| Crystal | System | Functional | Remark | Result |
|---|---|---|---|---|
| amorphous In-Ga-Zn oxide (In:Ga:Zn = 2:3:1) | O atom (bonded to 3 In and 1 Ga; 2.98 Å from the defect) at an O vacancy (charge +2; the missing O was bonded to 1 In, 1 Ga and 1 Zn; nearest metals Zn at 2.3 Å, In at 2.4 Å, Ga at 2.6 Å, In at 3.0 Å and In at 3.2 Å) | r2SCAN meta-GGA | such values missed their lab check; a learned potential made the glass; includes a lasting rearrangement of the glass | ¹⁷O quadrupole coupling constant (C_Q) -1.25 MHz; asymmetry ηQ of the quadrupole coupling tensor 0.77 |
| amorphous In-Ga-Zn oxide (In:Ga:Zn = 1:3:2) | O atom (bonded to 1 In and 2 Ga; to 2 In and 2 Ga without the defect; 2.58 Å from the defect) at an O vacancy (charge +2; the missing O was bonded to 1 In, 2 Ga and 1 Zn; nearest metals In at 2.0 Å, Ga at 2.3 Å, Zn at 2.4 Å, Ga at 2.4 Å and In at 2.7 Å) | HSE06 on r2SCAN geometries | such values missed their lab check; a learned potential made the glass; includes a lasting rearrangement of the glass | ¹⁷O quadrupole coupling constant (C_Q) -3.73 MHz |
| amorphous In-Ga-Zn-O (In:Ga:Zn = 3:2:1) | O atom (bonded to 1 In and 2 Ga; 2.92 Å from the defect) at interstitial H (charge -1; as H on metal; nearest metals Ga at 1.7 Å, In at 2.1 Å, In at 2.1 Å, In at 2.9 Å and Ga at 3.2 Å) | HSE06 on r2SCAN geometries | such values missed their lab check; a learned potential made the glass; usually not the lowest form at this charge | ¹⁷O quadrupole coupling constant (C_Q) 4.34 MHz |
| glassy In2O3 | O atom (bonded to 4 In at 2.09 to 2.26 Å), quenched sample no. 7, free of defects | r2SCAN meta-GGA | such values missed their lab check; a learned potential made the glass | ¹⁷O quadrupole coupling constant (C_Q) 2.46 MHz; asymmetry ηQ of the quadrupole coupling tensor 0.43 |